Simulation summary

Q: What does r²SCAN give for layered hexagonal (held flat) ZnO with Li on 25% of the cation sites and In on 25% of the cation sites (stress-free, one quasi-random Zn24Li12In12O48 cell) (remark: not checked against measurements)?
A: The lattice parameter a is 3.503 Å and the cell parameter c is 4.474 Å.

Q: What does PBEsol give for Mg/Sn co-doped rocksalt GaN with 16.7% Mg and 16.7% Sn on the cation sites (zero pressure, one Ga32Mg8Sn8N48 SQS) (remark: not checked against measurements)?
A: The lattice parameter a is 4.315 Å.

Q: What does r²SCAN give for lithium and aluminum co-doped zinc blende ZnO, 4.17 at.% Li and 4.17 at.% Al on the cation sublattice (zero pressure, one Zn44Li2Al2O48 SQS) (remark: not checked against measurements)?
A: The lattice parameter a is 4.536 Å.

Task: estimate the r²SCAN result for boron nitride (BN) (No. 186) (wurtzite-type crystal structure).
Answer: lattice parameter a 2.544 Å and cell parameter along the c axis 4.209 Å

Q: What does LDA give for Mg-Zr co-doped h-BN-like AlN (16.7% Mg, 16.7% Zr of cation sites), constrained to be planar (epitaxial constraint: wurtzite-phase (0001), biaxial strain +2%, single quasirandom configuration, Al32Mg8Zr8N48) (remark: not checked against measurements)?
A: The lattice parameter a is 3.291 Å and the cell parameter c is 4.384 Å.

Q: What does LDA give for a coherent, periodic (001) multilayer of perovskite-phase SrTiO3 and CaTiO3 (3:1 layering, zero stress, Pmc21, pc axes labelled a ≤ b) (remark: not checked against measurements)?
A: The lattice parameter a is 3.842 Å, the lattice parameter b is 3.842 Å, the unit-cell edge length c is 3.824 Å, the V/Z is 56.45 Å3 and the average cation–anion–cation bond angle between linked octahedra is 164.6 °.

Task: estimate the LDA result for Mg-Hf co-doped h-BN-like AlN (16.7% Mg, 16.7% Hf of cation sites), constrained to be planar (epitaxial constraint: wurtzite-phase (0001), biaxial strain +3%, single quasirandom configuration, Al32Mg8Hf8N48) (remark: not checked against measurements).
Answer: lattice parameter a 3.315 Å and cell parameter c 4.324 Å

Q: What does LDA give for Li-Si co-doped h-BN-like GaN (4.17% Li, 8.33% Si of cation sites), constrained to be planar (zero pressure, one Ga42Si4Li2N48 SQS) (remark: not checked against measurements)?
A: The lattice parameter a is 3.265 Å and the cell parameter c is 4.606 Å.